First-principles data

Cu2FeGeS4 [Pmn21] by r2SCAN meta-GGA -> magnetic moment 0.00 μB/atom
PuOBr [P4/nmm] by r2SCAN+U -> magnetisation 0.88 T
potassium holmium actinium selenide (K3HoAc2Se6) [C2/m] by r2SCAN+rVV10 (remark: 4f levels left out) -> energy above hull 17 meV/atom, density 5.23 g/cm³, formation energy with spin-orbit coupling -2.053 eV/atom
Y8Pt3Te4S [R-3m] by r2SCAN+rVV10 -> nearest neighbours (Y–Pt) 2.82 Å, nearest neighbours (Y–S) 2.87 Å, nearest neighbours (Y–Te) 3.11 Å
ClPr3S8Si2 [C2/c] by HSE06 hybrid DFT (remark: 4f levels left out) -> calculated band gap 3.75 eV
sodium nickel tin oxide (Na3Ni2SnO6) [P-1] by r2SCAN+U shifted to the HSE06 gap -> refractive index at long wavelengths 2.09, electronic permittivity 4.35, refractive index at 589 nm 2.82, birefringence at long wavelengths 0.491, birefringence at 589 nm 1.701, onset of direct absorption at 1 per μm 2.11 eV
Hf-Ga compound HfGa [Pbcm] by r2SCAN meta-GGA -> bulk modulus 128 GPa
Zr2CuAuGa2 [P3m1] by r2SCAN meta-GGA -> absorption of a small sphere in water (400 to 700 nm) 13 μm²/μm³, absorption of a small sphere in water (700 to 1350 nm) 4.0 μm²/μm³